Compound	System	Functional	Remark	Initial-state shift in the 2p binding energy of one aluminum atom caused by the defect centered 1.8 Å away [eV]	Change in Ga 2p binding energy on introducing the defect (initial-state model, 2-atom average at 1.8 Å from the defect centre) [eV]	Mean initial-state N 1s core-level shift (CLS) in binding energy due to the defect for 2 atoms at 2.3 Å from its centre (lower in value of 2 inequivalent sets there) [eV]	Initial-state contribution to the defect-induced N 1s binding-energy shift ΔE_B, averaged over 3 atoms 2.3 Å from the defect center (algebraically higher of 2 distinct shifts at that distance) [eV]	Initial-state shift in the 1s binding energy of one nitrogen atom caused by the defect centered 2.4 Å away [eV]	Change in Ga 2p binding energy on introducing the defect (initial-state model, 2-atom average at 2.6 Å from the defect centre) [eV]
pseudomorphic Al0.25Ga0.75N on GaN(0001)	interstitial H (charge -1; 2.3 Å into the Al0.25Ga0.75N from the interface at the Ga face (0001) of GaN; nearest its centre are H at 0.0 Å, Al at 1.8 Å and Ga at 1.8 Å) in a stack	PBEsol on HSE06 geometries	atoms' shifts narrowly missed their lab check; one small model of the interface; the alloy is an ordered stand-in	-0.53	-0.65	-0.71	-0.48	-0.67	-0.32